compound, symmetry, case, method, remark, result
TaWSe2Te2, P3m1, "neutral Te vacancy (VTe) (site 3 of 4), 36-atom cell", r2SCAN+rVV10, -, mean outward shift of the defect site's first shell of neighbours -0.219 Å; largest shift of a host atom 0.258 Å
TiTaO4, P21/c, "neutral O vacancy (VO) (next to 1 Ta and 2 Ti), 36-atom cell", r2SCAN, -, mean outward shift of the defect site's first shell of neighbours -0.056 Å; largest shift of a host atom 0.376 Å
La2Ga2Sn, P4/mbm, "neutral Ga vacancy (VGa), 30-atom cell", r2SCAN, doubtful: the result may have an error that comes from the set-up or the analysis, mean outward shift of the defect site's first shell of neighbours -0.080 Å
CsRbH2, P4/mmm, "neutral Rb vacancy (VRb), 32-atom cell", r2SCAN, -, mean outward shift of the defect site's first shell of neighbours 0.154 Å; largest shift of a host atom 0.396 Å
Zr3Ta5C8, C2/m, "neutral Ta vacancy (VTa) (site 3 of 3), 48-atom cell", r2SCAN, -, mean outward shift of the defect site's first shell of neighbours 0.110 Å; largest shift of a host atom 0.113 Å
LaPbSbO6, P312, "neutral O vacancy (VO), 27-atom cell", r2SCAN, -, mean outward shift of the defect site's first shell of neighbours 0.045 Å; largest shift of a host atom 0.494 Å
MgIn12Sn3, P4/mmm, "neutral In vacancy (VIn) (site 2 of 5), 32-atom cell", r2SCAN, "doubtful: the cell, or its vacuum, may be too small for this result", mean outward shift of the defect site's first shell of neighbours -0.094 Å
Sc3TiIr4, P4/mmm, "neutral Ti vacancy (VTi), 32-atom cell", r2SCAN, -, mean outward shift of the defect site's first shell of neighbours -0.016 Å; largest shift of a host atom 0.114 Å
In2PSb, P-3m1, "neutral In-on-P antisite (site 2 of 2), 36-atom cell", r2SCAN, -, mean outward shift of the defect site's first shell of neighbours 0.259 Å; largest shift of a host atom 0.259 Å
Ga2AlP3, P3m1, "neutral antisite Ga on the P sublattice (GaP) (site 1 of 6), 36-atom cell", PBEsol, -, mean outward shift of the defect site's first shell of neighbours 0.067 Å; largest shift of a host atom 0.129 Å
SnSi5C2Ge4, P1, "neutral Si vacancy (site 3 of 5), 24-atom cell", r2SCAN, doubtful: the result may have an error that comes from the set-up or the analysis, mean outward shift of the defect site's first shell of neighbours 0.347 Å
ScPd7P2, I4/mmm, "neutral antisite P on the Pd sublattice (PPd) (11-fold site), 30-atom cell", r2SCAN, -, mean outward shift of the defect site's first shell of neighbours 0.010 Å; largest shift of a host atom 0.135 Å
Mg15Sc, P-6m2, "neutral Mg vacancy (site 5 of 5), 48-atom cell", r2SCAN, -, mean outward shift of the defect site's first shell of neighbours -0.026 Å; largest shift of a host atom 0.079 Å
Pd2AuSe3, P-3m1, "neutral Au vacancy (VAu), 36-atom cell", r2SCAN, -, mean outward shift of the defect site's first shell of neighbours 0.073 Å; largest shift of a host atom 0.103 Å
Al2NP, P3m1, "neutral N vacancy (site 1 of 2), 32-atom cell", r2SCAN, -, mean outward shift of the defect site's first shell of neighbours 0.055 Å; largest shift of a host atom 0.223 Å
Ag15In4Bi, P4/mmm, "neutral In vacancy (VIn) (site 1 of 2), 40-atom cell", r2SCAN, -, mean outward shift of the defect site's first shell of neighbours -0.054 Å; largest shift of a host atom 0.163 Å
InGa2Al3As6, Pmm2, "neutral As vacancy (next to 2 Ga and 2 In), 24-atom cell", r2SCAN, -, mean outward shift of the defect site's first shell of neighbours -0.210 Å; largest shift of a host atom 0.519 Å
MgLaSi2, I41/amd, "neutral Mg vacancy (VMg), 32-atom cell", r2SCAN, -, mean outward shift of the defect site's first shell of neighbours -0.024 Å; largest shift of a host atom 0.052 Å
FeCoNi2, P-3m1, "neutral Fe vacancy (VFe), 36-atom cell", r2SCAN, -, mean outward shift of the defect site's first shell of neighbours -0.042 Å; largest shift of a host atom 0.060 Å
Al3B3P4As2, P3m1, "neutral antisite As on the B sublattice (AsB) (next to 3 As and 1 P), 48-atom cell", r2SCAN, -, mean outward shift of the defect site's first shell of neighbours 0.304 Å; largest shift of a host atom 0.340 Å
Ca2Pt4GaSi3, P-4m2, "neutral antisite Pt on the Si sublattice (PtSi) (5-fold site), 40-atom cell", r2SCAN, -, mean outward shift of the defect site's first shell of neighbours 0.205 Å; largest shift of a host atom 0.400 Å
Na2HgBr4, Cmmm, "neutral Br vacancy (5-fold site), 28-atom cell", r2SCAN, -, mean outward shift of the defect site's first shell of neighbours 0.134 Å; largest shift of a host atom 0.216 Å
Ti2CrRh, P4/mmm, "neutral Ti vacancy (VTi), 32-atom cell", r2SCAN, -, mean outward shift of the defect site's first shell of neighbours -0.001 Å; largest shift of a host atom 0.087 Å
Ba2Zn6Sn3, P31m, "neutral Zn vacancy (VZn) (7-fold site), 33-atom cell", PBEsol, -, mean outward shift of the defect site's first shell of neighbours -0.024 Å; largest shift of a host atom 0.247 Å